First-principles data

orthorhombic AlAsO4 (No. 20), -1% biaxial strain in the (001) plane; HSE06; calculated smallest direct gap: 6.217 eV; hole mass (harmonic mean over directions): 2.730 m_e
trigonal Mg2Be4Se3Te3 (No. 156), on the lattice of Cd2Be4Se3Te3; HSE06; calculated smallest direct gap: 2.042 eV; hole mass (harmonic mean over directions): 0.456 m_e
C10H8I2F2N2Pt (P-1), at 0.5 GPa; HSE06+D3(BJ); calculated smallest direct gap: 3.081 eV
triclinic C16H22Br6F2N2Si (No. 2); HSE06+D3; calculated smallest direct gap: 3.641 eV